Computed values

Calculations on the reaction Mo(CH2CHCHCH2)3* → Mo(CH2CHCHCH2)2(CH2CHCCH2)* + H* on Mo(110) precovered with 9.1 NH per nm² (1.75 nm² cell) with rev-vdW-DF2 (remark: this method missed its lab check on clean surfaces' barriers; the layer has a lower arrangement that the search missed; any barrier to entering the layer is left out) yield an energy of the transition state relative to the gas-phase reactant of -0.92 eV.
Calculations on a Zn atom (bonded to 4 O; 3.98 Å from the defect) at an O vacancy holding one H (charge -1; as H on metal; the missing O was bonded to 2 In, 1 Ga and 1 Zn; nearest metals Zn at 2.0 Å, Ga at 2.1 Å, In at 2.3 Å, In at 2.5 Å and In at 3.2 Å) in amorphous In-Ga-Zn oxide (In:Ga:Zn = 3:1:1) with HSE06 on r²SCAN geometries (remark: such values missed their lab check; a learned potential made the glass; it may ionize in a larger cell; metals trap two of the electrons, and in HSE06 such forms are almost never as stable as charge +1) yield a quadrupole coupling C_Q of ⁶⁷Zn of 8.5 MHz.
Calculations on the 18 O atoms (those within 4 Å of the defect) at an O vacancy holding two H (charge 0; as two H on metals; the missing O was bonded to 3 Ga; nearest metals Ga at 1.8 Å, Ga at 2.1 Å, Ga at 2.2 Å, Ga at 3.1 Å and Zn at 3.4 Å) in amorphous Ga-Zn-O with Ga:Zn = 5:1 with r2SCAN (remark: not checked against measurements; a learned potential made the glass) yield a mean initial-state O 1s binding-energy shift (relative to the same atoms without the defect) of 0.04 eV.
Calculations on the complex formed by F at the O position and La at the Al position in alpha-Al2O3 in R-3c (charge 0, spin 1/2, about C1 symmetry, nucleus: O with 4 Al at 1.86 to 2.07 Å, 2.03 Å from the atom with the most spin) with HSE06 (remark: this charge is never the stable one) yield a principal ¹⁷O hyperfine value (smallest in size) of -95.5 MHz, a principal ¹⁷O hyperfine value (middle in size) of -95.7 MHz, a principal ¹⁷O hyperfine value (largest in size) of -119 MHz and a core-polarization part of the isotropic ¹⁷O hyperfine coupling of 4.52 MHz.
Calculations on an In-vacancy complex in Ge-I (at the measured lattice, charge -1, atom: Ge with 3 Ge at 2.46 to 2.49 Å and 1 In at 2.83 Å, 2.2 Å from the defect) with r2SCAN (remark: the ground state's spin is unsure) yield a Bader charge of Ge (ground state) of -0.09 e and a change in the Bader charge of Ge (from the perfect crystal) of -0.09 e.
With optB88-vdW//rev-vdW-DF2, we obtain for AlH(CH3)2* ⟶ AlH(CH3)* + CH3* on Al/Co-terminated CoAl(110) with a CH2CHCH2 areal density of 3.3 per nm² (simulation cell of 0.91 nm² in the surface plane) (remark: the same calculation in rev-vdW-DF2 missed its lab check on clean surfaces' barriers; the saddle has no imaginary mode on a rigid slab; the barrier may be too low, as DFT didn't follow the whole path) an activation barrier from the adsorbed reactant of 1.17 eV, a reverse activation barrier from the separately adsorbed products of 1.79 eV and an energy of the transition state relative to the gas-phase reactant of -1.17 eV.
Calculations on Ru at the Ti position in tetragonal TiSrO3 in I4/mcm (charge +1, spin 3/2, about C1 symmetry, nucleus: Ru with 6 O at 1.90 to 1.96 Å, part of the defect and with the most spin) with r²SCAN on HSE06 geometries (remark: transition-metal guests' couplings missed their lab check; some of the distortion may be the host's own; the orbital term is left out, and may be large) yield an isotropic ¹⁰¹Ru hyperfine coupling a of 64.5 MHz and an axial ¹⁰¹Ru hyperfine coupling b (A∥ = a + 2b) of 0.08 MHz.
With rev-vdW-DF2//r²SCAN+rVV10, we obtain for the reaction Zr(CO)* + CO(g) → Zr(CO)2* at the added Zr atom (originally bonded to 6 F) on β-ZrF4(100) plus one ZrF4 formula unit (lateral cell area of 1.54 nm²) (remark: not checked against measurements) a reaction energy of the ligand's uptake of -0.26 eV.